Computed values

[r²SCAN] hexagonal YGa2 in P6/mmm, #191, dilute Sn impurity: heat of solution of Sn on Y's site = 1.38 eV, heat of solution of Sn on Y's site at saturation = 1.38 eV, change of volume by one atom of Sn on Y's site = 6.8 Å³, binding energy of Sn on Y's site with a vacancy = 0.32 eV